Calculated properties

compound & case & functional & zero-phonon transition energy for electron capture by the q = +1 defect [eV] & lattice relaxation energy for electron capture by the +1 charge state [eV] & avg. phonon energy (e⁻ capture at q = +1) [meV] & Huang–Rhys factor (lower bound) for electron capture in the +1 charge state & classical ΔE$_b$ for nonradiative electron capture at charge +1 [eV] & peak photon energy emitted if electron capture by the +1 charge state is radiative [eV] \\
\hline
wurtzite CdSe & Ir at the Cd position & DD-RSH-CAM & 1.39 & 0.42 & 22 & 19.5 & 0.55 & 0.97 \\